Calculated properties

Calculations on NbGeO4 in Cmmm (1 + 1 superlattice) with HSE06 yield an average DOS within approximately ±0.4 eV of the Fermi level of 0.102 states/eV per atom. With PBEsol, we obtain for Zr3CuAuIn in P4/mmm (1 + 1 superlattice) an average DOS within approximately ±0.4 eV of the Fermi level of 0.893 states/eV per atom. Calculations on rhombohedral Sc4SbAsS2 in R-3m (1/1 SL) with optB88-vdW yield an average DOS within approximately ±0.4 eV of the Fermi level of 0.455 states/eV per atom. Calculations on Ni6SiGe in R-3m (2 + 2 superlattice) with r2SCAN yield an average DOS within approximately ±0.4 eV of the Fermi level of 0.627 states/eV per atom. With LDA, we obtain for orthorhombic FeNiCo6Al4 in Pmmm (1/1 SL) an average DOS within approximately ±0.4 eV of the Fermi level of 0.755 states/eV per atom, an electron spin polarization in an energy window around E_F of -30.79 % and a maximum local spin moment of 2.716 μ_B. With r2SCAN+rVV10, we obtain for orthorhombic Y2PtAl in Amm2 an average DOS within approximately ±0.4 eV of the Fermi level of 0.851 states/eV per atom. With WC, we obtain for tetragonal HfRu2Cu in P4/mmm an average DOS within approximately ±0.4 eV of the Fermi level of 1.068 states/eV per atom. Calculations on RuN2 in Pnnm with mBEEF yield an average DOS within approximately ±0.4 eV of the Fermi level of 0.407 states/eV per atom. Calculations on tetragonal Y2RuZnC in P4/mmm with PBEsol yield an average DOS within approximately ±0.4 eV of the Fermi level of 0.385 states/eV per atom. With LAK, we obtain for hexagonal Zr2PdAuGa2 in P-6m2 (1/1 SL) an average DOS within approximately ±0.4 eV of the Fermi level of 0.691 states/eV per atom. Calculations on Hf2NiCu3Ga2 in P3m1 with r2SCAN yield an average DOS within approximately ±0.4 eV of the Fermi level of 0.412 states/eV per atom. With MVS, we obtain for hexagonal Zr2Pd4ZnGa in P-6m2 (2/2 SL) an average DOS within approximately ±0.4 eV of the Fermi level of 0.574 states/eV per atom.